First-principles data

Crystal	System	Method	Remark	BE(Ir 4f7/2) relative to the Fermi edge with single-line experimental calibration [eV]	Ir 4f7/2 BE shift from the substrate signal [eV]	Ir 4f7/2 core-level shift excluding final-state screening, relative to the same line of the substrate [eV]	Final-state term of ΔE<sub>B</sub>(Ir 4f7/2) relative to the substrate peak [eV]
pristine Ir(111)	surface Ir atom (bonded to 9 Ir, and to N of the adsorbate; 0.2 Å above the adsorbate-free surface's top heavy atom; one of 2 alike) beside intact adsorbed Hf(NEtMe)4, at a coverage of 0.63/nm²	r²SCAN ΔSCF on r²SCAN+rVV10 geometries	its lab check passed, but had no case like this	60.65	-0.15	-0.27	0.12